crystal	symmetry	functional	result
CsRbNi9In11	P-3m1, #164	r2SCAN+rVV10	shear modulus 30 GPa; elastic modulus (E) 73 GPa
Zr3Pb2C2	R-3m, #166	DFT (r2SCAN)	density 8.89 g/cm3; energy above the convex hull of competing phases 80 meV per atom; cohesive energy (E_coh) 6.11 eV atom⁻¹; DOS at E_F 0.30 per eV per atom
KBiTe2	Fd-3m, #227	r2SCAN+rVV10	mean atomic volume 36.0 Å3/atom
Ti5Ge3	P63/mcm	DFT (r2SCAN)	shear modulus 89 GPa; elastic modulus (E) 219 GPa